Calculated properties

1. SrReO4(1 0 5) slab (I41/a): DFT (r2SCAN) surface energy 0.71 J/m²
2. ZnSn(BO3)2(10-17) slab (R-3): DFT (r2SCAN) surface energy 0.96 J/m²
3. Sn5S6(1 0 1) slab (P-1): DFT (r2SCAN) surface energy 0.16 J/m²
4. Pb5ZrTi4O15 (P4), (100) surface: r2SCAN+rVV10 surface energy 1.05 J/m²
5. Co5SiB2 (I4/mcm), (112) surface: DFT (r2SCAN) surface energy 2.36 J/m²
6. ScHfSi2(1 1 0) slab (Amm2): DFT (r2SCAN) surface energy 1.51 J/m²
7. CuScSe2(1 1 0) slab (I-42d): r2SCAN+rVV10 surface energy 0.55 J/m²
8. HfWO4(1 1 -1) slab (C2/m): DFT (r2SCAN) surface energy 1.87 J/m²